First-principles data

CsRbLiSb (P21/m)
functional: r²SCAN
G_Hill: 6.26 GPa
polycrystalline Young's modulus (Hill): 16.22 GPa
Poisson's ratio (Hill): 0.296
polycrystalline longitudinal sound velocity: 2.491 km/s
polycrystalline shear wave velocity: 1.341 km/s

NaAlS2 (P-3m1)
functional: SevenNet-0+D3(BJ) (machine-learned potential)
G_Hill: 36.70 GPa
polycrystalline Young's modulus (Hill): 92.75 GPa
C11: 139.3 GPa
C12: 49.06 GPa
C13: 25.86 GPa
C33: 115.3 GPa